First-principles data

With DFT-r2SCAN, we obtain for polar Pca2₁ Hf0.75Zr0.25O2 containing Ca on 3.12% of cation sites together with compensating O-site vacancies on 1.56% of O sites (stress-free, one quasi-random Hf23Zr8CaO63 cell, uniform polarization reversal with oxygen crossing the cation planes, through Pbcm) (remark: not checked against measurements) an activation barrier for ferroelectric switching of 167.7 meV per formula unit, an E_reversed − E_initial (dopants fixed in place) of -1.7 meV per formula unit and a Ps along c (ΔP/2) of 67.2 μC/cm². Calculations on Sc,F-codoped polar orthorhombic Hf0.5Zr0.5O2 (Pca2₁) with Sc on 3.12% of cation sites and F on 1.56% of anion sites (stress-free, one quasi-random Zr16Hf15ScO63F cell, uniform polarization reversal with oxygen crossing the cation planes, through Pbcm) with DFT-PBEsol (remark: not checked against measurements) yield an activation barrier for ferroelectric switching of 147.2 meV per formula unit, an E_reversed − E_initial (dopants fixed in place) of 0.5 meV per formula unit and a Ps along c (ΔP/2) of 66.1 μC/cm². Calculations on (Be, Si)-codoped w-AlN with Be on 8.33% and Si on 8.33% of cation sites (stress-free, one quasi-random Al40Be4Si4N48 cell, lowest unconstrained path found for polarization reversal in 48 formula units) with DFT-PBEsol (remark: not checked against measurements) yield an activation barrier for ferroelectric switching of 77.0 meV per formula unit. Calculations on polar o-HfO2 co-doped on the cation sublattice with Mg (3.12%) and Nb (6.25%) (stress-free, one quasi-random Hf29Nb2MgO64 cell, lowest unconstrained path found for polarization reversal in 32 formula units) with r²SCAN+rVV10 (remark: not checked against measurements) yield an activation barrier for ferroelectric switching of 55.0 meV per formula unit. With DFT-PBEsol, we obtain for polar orthorhombic (Pca21) Hf0.5Zr0.5O2 with Tb on 6.25% of the cation sites and compensating vacancies on 1.56% of the O sites (stress-free, one quasi-random Hf15Zr15Tb2O63 cell, uniform polarization reversal with the polar and spacer layers swapping roles) (remark: not checked against measurements) an activation barrier for ferroelectric switching of 46.0 meV per formula unit, an E_reversed − E_initial (dopants fixed in place) of 17.6 meV per formula unit and a Ps along c (ΔP/2) of 48.9 μC/cm². Calculations on (Zn, Hf)-codoped w-AlN with Zn on 16.7% and Hf on 16.7% of cation sites ((0001) film at +2% biaxial strain, one quasi-random Al32Zn8Hf8N48 cell, uniform polarization reversal through the layered hexagonal structure) with HSE06 on r²SCAN+rVV10 geometries (remark: not checked against measurements) yield an activation barrier for ferroelectric switching of 206.2 meV per formula unit. Calculations on cerium-doped Hf0.5Zr0.5O2 in the polar Pca2_1 phase, Ce on 12.5% of cation sites ((111) film at -2% biaxial strain, one quasi-random Hf14Zr14Ce4O64 cell, uniform polarization reversal through the tetragonal structure) with r²SCAN+rVV10 (remark: not checked against measurements) yield an activation barrier for ferroelectric switching of 40.6 meV per formula unit, an E_reversed − E_initial (dopants fixed in place) of 12.2 meV per formula unit, a Ps along c (ΔP/2) of 52.0 μC/cm² and a Ps (⊥ film plane) of 31.0 μC/cm². With DFT-r2SCAN, we obtain for (Zn, Sn)-codoped w-GaN with Zn on 8.33% and Sn on 8.33% of cation sites (stress-free, one quasi-random Ga40Zn4Sn4N48 cell, uniform polarization reversal through the layered hexagonal structure) (remark: not checked against measurements) an activation barrier for ferroelectric switching of 428.1 meV per formula unit, an E_reversed − E_initial (dopants fixed in place) of 1.3 meV per formula unit and a Ps along c (ΔP/2) of 130.0 μC/cm². Calculations on polar Pca2₁ Hf0.25Zr0.75O2 containing Ga on 12.5% of cation sites together with compensating O-site vacancies on 3.12% of O sites (stress-free, one quasi-random Zr21Hf7Ga4O62 cell, uniform polarization reversal with oxygen crossing the cation planes, through Pbcm) with DFT (LDA) (remark: not checked against measurements; the polar phase is strongly distorted; includes an atom's hop to another site) yield an activation barrier for ferroelectric switching of 133.3 meV per formula unit, an E_reversed − E_initial (dopants fixed in place) of 18.7 meV per formula unit and a Ps along c (ΔP/2) of 76.7 μC/cm². Calculations on (Ca, Hf)-codoped w-AlN with Ca on 16.7% and Hf on 16.7% of cation sites ((0001) film at -3% biaxial strain, one quasi-random Al32Ca8Hf8N48 cell, uniform polarization reversal through the layered hexagonal structure) with DFT (LDA) (remark: not checked against measurements; the saddle didn't fully converge) yield an activation barrier for ferroelectric switching of 451.9 meV per formula unit. With DFT-PBEsol, we obtain for polar Pca2₁ Hf0.5Zr0.5O2 containing Tm on 6.25% of cation sites together with compensating O-site vacancies on 1.56% of O sites (stress-free, one quasi-random Hf15Zr15Tm2O63 cell, uniform polarization reversal through the tetragonal structure) (remark: not checked against measurements) an activation barrier for ferroelectric switching of 43.3 meV per formula unit, an E_reversed − E_initial (dopants fixed in place) of 12.2 meV per formula unit and a Ps along c (ΔP/2) of 49.8 μC/cm². With DFT-PBEsol, we obtain for polar orthorhombic (Pca21) ZrO2 with Y on 3.12% of the cation sites, Gd on 3.12% of the cation sites and compensating vacancies on 1.56% of the O sites (stress-free, one quasi-random Zr30YGdO63 cell, uniform polarization reversal through the tetragonal structure) (remark: not checked against measurements) an activation barrier for ferroelectric switching of 31.7 meV per formula unit, an E_reversed − E_initial (dopants fixed in place) of 15.5 meV per formula unit and a Ps along c (ΔP/2) of 48.6 μC/cm². Calculations on orthorhombic Pca2₁ Hf0.5Zr0.5O2 ((011) film at +3% biaxial strain, one quasi-random Hf16Zr16O64 cell, uniform polarization reversal with the polar and spacer layers swapping roles) with HSE06 on r²SCAN+rVV10 geometries (remark: not checked against measurements; may be too low, as this method's own top may lie elsewhere) yield an activation barrier for ferroelectric switching of 17.7 meV per formula unit. Calculations on polar orthorhombic (Pca21) ZrO2 with S on 6.25% of the anion sites (stress-free, Zr32O60S4 cell, lowest unconstrained path found for polarization reversal in 32 formula units) with DFT (LDA) (remark: not checked against measurements) yield an activation barrier for ferroelectric switching of 25.2 meV per formula unit. Calculations on (Li, Si)-codoped w-AlN with Li on 2.08% and Si on 4.17% of cation sites (stress-free, one quasi-random Al45Si2LiN48 cell, lowest unconstrained path found for polarization reversal in 48 formula units) with HSE06 on r²SCAN+rVV10 geometries (remark: not checked against measurements) yield an activation barrier for ferroelectric switching of 84.8 meV per formula unit. Calculations on (Ca, Ti)-codoped w-Al0.75Sc0.25N with Ca on 8.33% and Ti on 8.33% of cation sites (stress-free, one quasi-random Al28Sc12Ti4Ca4N48 cell, uniform polarization reversal through the layered hexagonal structure) with DFT-r2SCAN (remark: not checked against measurements) yield an activation barrier for ferroelectric switching of 96.2 meV per formula unit, an E_reversed − E_initial (dopants fixed in place) of 18.7 meV per formula unit and a Ps along c (ΔP/2) of 107.3 μC/cm². Calculations on polar o-ZrO2 co-doped on the cation sublattice with Ge (6.25%) and Ti (6.25%) (stress-free, one quasi-random Zr28Ge2Ti2O64 cell, uniform polarization reversal through the tetragonal structure) with r²SCAN+rVV10 (remark: not checked against measurements; the polar phase is strongly distorted) yield an activation barrier for ferroelectric switching of 20.9 meV per formula unit, an E_reversed − E_initial (dopants fixed in place) of 11.6 meV per formula unit and a Ps along c (ΔP/2) of 35.6 μC/cm². With r²SCAN+rVV10, we obtain for wurtzite GaN with Ca on 8.33% of the cation sites and Zr on 8.33% of the cation sites ((0001) film at 0% biaxial strain, one quasi-random Ga40Ca4Zr4N48 cell, uniform polarization reversal through the layered hexagonal structure) (remark: not checked against measurements) an activation barrier for ferroelectric switching of 435.0 meV per formula unit, an E_reversed − E_initial (dopants fixed in place) of 13.3 meV per formula unit and a Ps along c (ΔP/2) of 123.1 μC/cm². Calculations on polar o-ZrO2 co-doped on the cation sublattice with Sc (3.12%) and V (3.12%) (stress-free, one quasi-random Zr30ScVO64 cell, uniform polarization reversal with the polar and spacer layers swapping roles) with r²SCAN+rVV10 (remark: not checked against measurements) yield an activation barrier for ferroelectric switching of 28.5 meV per formula unit, an E_reversed − E_initial (dopants fixed in place) of -1.0 meV per formula unit and a Ps along c (ΔP/2) of 48.9 μC/cm². With DFT-PBEsol, we obtain for hexagonal wurtzite Al0.75Sc0.25N with a cation-site Ca fraction of 2.08% and an anion-site O fraction of 2.08% (stress-free, one quasi-random Al35Sc12CaN47O cell, lowest unconstrained path found for polarization reversal in 48 formula units) (remark: not checked against measurements) an activation barrier for ferroelectric switching of 73.5 meV per formula unit. With DFT-r2SCAN, we obtain for (Li, P)-codoped w-AlN with Li on 8.33% and P on 8.33% of cation sites (stress-free, one quasi-random Al40Li4P4N48 cell, lowest unconstrained path found for polarization reversal in 48 formula units) (remark: not checked against measurements) an activation barrier for ferroelectric switching of 61.5 meV per formula unit. With DFT (LDA), we obtain for Ca-doped wurtzite ZnS with Ca on 8.33% of cation sites (stress-free, one quasi-random Zn44Ca4S48 cell, lowest unconstrained path found for polarization reversal in 48 formula units) (remark: not checked against measurements) an activation barrier for ferroelectric switching of 75.4 meV per formula unit. With DFT-r2SCAN, we obtain for V,N-codoped polar orthorhombic ZrO2 (Pca2₁) with V on 3.12% of cation sites and N on 1.56% of anion sites (stress-free, one quasi-random Zr31VO63N cell, uniform polarization reversal with the polar and spacer layers swapping roles) (remark: not checked against measurements) an activation barrier for ferroelectric switching of 34.4 meV per formula unit, an E_reversed − E_initial (dopants fixed in place) of 8.3 meV per formula unit and a Ps along c (ΔP/2) of 47.6 μC/cm². With DFT-r2SCAN, we obtain for wurtzite ZnO with Ca on 41.7% of the cation sites (stress-free, one quasi-random Zn28Ca20O48 cell, uniform polarization reversal through the layered hexagonal structure) (remark: not checked against measurements) an activation barrier for ferroelectric switching of 33.3 meV per formula unit, an E_reversed − E_initial (dopants fixed in place) of -6.6 meV per formula unit and a Ps along c (ΔP/2) of 55.9 μC/cm². With HSE06 on r²SCAN+rVV10 geometries, we obtain for (B, La)-codoped w-AlN with B on 4.17% and La on 4.17% of cation sites (stress-free, one quasi-random Al44B2La2N48 cell, uniform polarization reversal through the layered hexagonal structure) (remark: not checked against measurements) an activation barrier for ferroelectric switching of 296.7 meV per formula unit. Calculations on (Be, Ge)-codoped w-GaN with Be on 4.17% and Ge on 4.17% of cation sites (stress-free, one quasi-random Ga44Be2Ge2N48 cell, lowest unconstrained path found for polarization reversal in 48 formula units) with DFT (LDA) (remark: not checked against measurements) yield an activation barrier for ferroelectric switching of 118.3 meV per formula unit. Calculations on (Na, Y)-codoped w-ZnO with Na on 16.7% and Y on 16.7% of cation sites (stress-free, one quasi-random Zn32Na8Y8O48 cell, uniform polarization reversal through the layered hexagonal structure) with DFT-r2SCAN (remark: not checked against measurements) yield an activation barrier for ferroelectric switching of 44.3 meV per formula unit, an E_reversed − E_initial (dopants fixed in place) of -7.6 meV per formula unit and a Ps along c (ΔP/2) of 64.6 μC/cm². Calculations on polar Pca2₁ Hf0.5Zr0.5O2 containing Sr on 3.12% of cation sites together with compensating O-site vacancies on 1.56% of O sites ((111) film at +1% biaxial strain, one quasi-random Zr16Hf15SrO63 cell, uniform polarization reversal through the tetragonal structure) with DFT-PBEsol (remark: not checked against measurements) yield an activation barrier for ferroelectric switching of 45.2 meV per formula unit, an E_reversed − E_initial (dopants fixed in place) of 21.1 meV per formula unit and a Ps along c (ΔP/2) of 47.0 μC/cm². Calculations on polar Pca2₁ HfO2 containing Y on 12.5% of cation sites together with compensating O-site vacancies on 3.12% of O sites ((111) film at 0% biaxial strain, one quasi-random Hf28Y4O62 cell, uniform polarization reversal through the tetragonal structure) with DFT-PBEsol (remark: not checked against measurements; the tetragonal structure is distorted) yield an activation barrier for ferroelectric switching of 37.3 meV per formula unit, an E_reversed − E_initial (dopants fixed in place) of 32.8 meV per formula unit and a Ps along c (ΔP/2) of 38.0 μC/cm². With HSE06 on r²SCAN+rVV10 geometries, we obtain for polar o-ZrO2 co-doped on the cation sublattice with Ba (3.12%) and Nb (6.25%) (stress-free, one quasi-random Zr29Nb2BaO64 cell, uniform polarization reversal with oxygen crossing the cation planes, through Pbcm) (remark: not checked against measurements) an activation barrier for ferroelectric switching of 141.1 meV per formula unit. Calculations on (Sr, Ti)-codoped w-AlN with Sr on 12.5% and Ti on 12.5% of cation sites (stress-free, one quasi-random Al36Sr6Ti6N48 cell, uniform polarization reversal through the layered hexagonal structure) with DFT (LDA) (remark: not checked against measurements) yield an activation barrier for ferroelectric switching of 171.8 meV per formula unit, an E_reversed − E_initial (dopants fixed in place) of -5.7 meV per formula unit and a Ps along c (ΔP/2) of 123.7 μC/cm². Calculations on polar Pca2₁ Hf0.75Zr0.25O2 containing Sr on 3.12% of cation sites together with compensating O-site vacancies on 1.56% of O sites (stress-free, one quasi-random Hf23Zr8SrO63 cell, lowest unconstrained path found for polarization reversal in 32 formula units) with DFT (LDA) (remark: not checked against measurements) yield an activation barrier for ferroelectric switching of 50.9 meV per formula unit.